Q: What does r2SCAN+rVV10 give for layered hexagonal (held flat) AlN with Mg on 16.7% of the cation sites and Ta on 8.33% of the cation sites (stress-free, one quasi-random Al36Mg8Ta4N48 cell)?
A: The ECN(Al) is 4.6, the average first-shell bond length of Al is 1.957 Å, the ECN(Mg) is 4.8, the average first-shell bond length of Mg is 2.075 Å, the ECN(Ta) is 4.8 and the average first-shell bond length of Ta is 2.002 Å.

Q: What does r2SCAN+rVV10 give for magnesium and tantalum co-doped AlN, hexagonal BN-like polymorph with planarity enforced, 25% and 12.5% of cation sites respectively (epitaxially strained to the (0001) plane of the wurtzite phase at +3% biaxial strain, single Al₃₀Mg₁₂Ta₆N₄₈ SQS)?
A: The ECN(Al) is 4.2, the average first-shell bond length of Al is 1.918 Å, the ECN(Ta) is 4.5, the average first-shell bond length of Ta is 1.984 Å, the ECN(Mg) is 4.5 and the average first-shell bond length of Mg is 2.044 Å.

Task: estimate the r2SCAN+rVV10 result for zinc and silicon co-doped AlN, hexagonal BN-like polymorph with planarity enforced, 8.33% and 8.33% of cation sites respectively (epitaxially strained to the (0001) plane of the wurtzite phase at 0% biaxial strain, single Al₄₀Zn₄Si₄N₄₈ SQS).
Answer: ECN(Al) 3.5, average first-shell bond length of Al 1.820 Å, ECN(Zn) 3.3, average first-shell bond length of Zn 1.893 Å, ECN(Si) 3.4 and average first-shell bond length of Si 1.726 Å

Task: estimate the r2SCAN+rVV10 result for zinc blende Al₀.₆₇Sc₀.₃₃N doped with 8.33% B on the cation sites (relaxed lattice parameters and positions (zero stress), one Al₂₈Sc₁₆B₄N₄₈ SQS, no configurational averaging).
Answer: ECN(Al) 4.0, average first-shell bond length of Al 1.905 Å, ECN(Sc) 4.0, average first-shell bond length of Sc 2.075 Å, ECN(B) 3.2 and average first-shell bond length of B 1.545 Å

Q: What does r2SCAN+rVV10 give for antipolar orthorhombic (Pbca) Hf0.5Zr0.5O2 with Al on 6.25% of the cation sites and compensating vacancies on 1.56% of the O sites (clamped to the polar phase's (111) plane at +2% biaxial strain, in its own lowest orientation, one quasi-random Hf15Zr15Al2O63 cell)?
A: The ECN(Al) is 4.8, the average first-shell bond length of Al is 1.905 Å, the ECN(Hf) is 6.8, the average first-shell bond length of Hf is 2.142 Å, the ECN(Zr) is 6.6 and the average first-shell bond length of Zr is 2.152 Å.

Q: What does r2SCAN+rVV10 give for layered hexagonal (held flat) Al0.75Sc0.25N with Ga on 8.33% of the cation sites (clamped to the wurtzite phase's (0001) plane at +3% biaxial strain, one quasi-random Al32Sc12Ga4N48 cell)?
A: The ECN(Al) is 4.1, the average first-shell bond length of Al is 1.923 Å, the ECN(Ga) is 3.9, the average first-shell bond length of Ga is 1.946 Å, the ECN(Sc) is 4.7 and the average first-shell bond length of Sc is 2.081 Å.

Q: What does r2SCAN+rVV10 give for Al₀.₇₅Sc₀.₂₅N:La (8.33 cat%), layered hexagonal structure with the layers fixed flat (epitaxially strained to the (0001) plane of the wurtzite phase at 0% biaxial strain, single Al₃₂Sc₁₂La₄N₄₈ SQS)?
A: The ECN(Al) is 3.4, the average first-shell bond length of Al is 1.852 Å, the ECN(La) is 4.2, the average first-shell bond length of La is 2.265 Å, the ECN(Sc) is 4.0 and the average first-shell bond length of Sc is 2.039 Å.

Task: estimate the r2SCAN+rVV10 result for AlN (wurtzite), Mg content 8.33% and Zr content 8.33% of cation sites ((0001) film, -2% biaxial strain, one Al₄₀Mg₄Zr₄N₄₈ SQS).
Answer: ECN(Al) 4.0, average first-shell bond length of Al 1.879 Å, ECN(Mg) 4.0, average first-shell bond length of Mg 2.031 Å, ECN(Zr) 4.0 and average first-shell bond length of Zr 2.040 Å